{"formula": "bare (-111) surface of monoclinic ZrO2", "case": "top Zr atom (originally bonded to 6 O) carrying 4 SCH3 (the surface has 4 H on its O atoms), lateral cell area of 1.33 nm²", "xc": "r2SCAN+rVV10", "remark": "a state may be metastable", "Bader charge of the Zr atom [e]": 2.33, "total Bader charge on the ligands [e]": -2.32, "Δz(Zr), outward positive [Å]": 1.83, "shortest bond length between the Zr atom and the surface [Å]": 2.01, "Nb(Zr–surface), remaining": 2}